Computed values

Crystal & Symmetry & Case & Theory & Mean atomic volume [A^3/atom] \\
\hline
Bi2SiS5 & P-1 & - & r²SCAN+rVV10 & 26.4 \\
Fe4CoRh3 & Im-3m & - & r²SCAN & 13.0 \\
Ti₅Si₂O & Pnma & - & r²SCAN & 14.0 \\
Hf₂TaC₂N & P4/nmm & - & r²SCAN & 11.7 \\
B₂TeS₂ & R3̄m & - & r²SCAN+rVV10 & 17.9 \\
1T-Sc₂CCl₂ & - & - & r²SCAN+rVV10 & 18.0 \\
CaTa2S6 & P21/c & no spin & r²SCAN & 22.7 \\
PtAgC & P3̄ & - & r²SCAN & 12.8 \\